Simulation summary

crystal	space group	case	functional	result	expt.
monoclinic BaSrTi2O6	Cm	-	r²SCAN	lowest optical phonon at the zone centre (negative if imaginary) 102.8 cm⁻¹; mean electronic relative permittivity 5.373; long-wavelength refractive index (mean over directions) 2.318	Ba0.5Sr0.5TiO3 (alloy, Pm-3m): electronic permittivity = 5.72 (298 K, square of refractive index, film deposited at 40% OMR, refractive index squared); Ba0.5Sr0.5TiO3 (alloy, perovskite, Pm-3m): refractive index = 2.19 (film, at 850 nm, average over 800-900 nm, Swanepoel envelope)
PbGeSi4N8	Pm	-	PET-OMat-S (machine-learned potential)	lowest optical phonon at the zone centre (negative if imaginary) 58.93 cm⁻¹	-
cubic ZrO2	Fm-3m	in the unit cell of CeO2	PBE	lowest optical phonon at the zone centre (negative if imaginary) -174.8 cm⁻¹	-
tetragonal SnSiC2	P-4m2	+1.5% equibiaxial strain in (110)	PBEsol	lowest optical phonon at the zone centre (negative if imaginary) 227.8 cm⁻¹	-
rhombohedral Si2GeSn	R3m	+2.4% axial strain along [1-100] at fixed cross-section	PBEsol	lowest optical phonon at the zone centre (negative if imaginary) 59.34 cm⁻¹	-
monoclinic MgHgZn2O4	Cm	-	MACE-MPA-0 (machine-learned potential)	lowest optical phonon at the zone centre (negative if imaginary) 33.83 cm⁻¹	-
rock-salt NbC	Fm-3m	-3% equibiaxial strain in (111)	MEAM (force field)	lowest optical phonon at the zone centre (negative if imaginary) 490.1 cm⁻¹	-
As2Te3	-	sheet, +0.75% uniaxial strain along a shortest lattice vector	PET-MAD-S 1.6+D3(BJ) (machine-learned potential)	lowest optical phonon at the zone centre (negative if imaginary) 24.74 cm⁻¹	-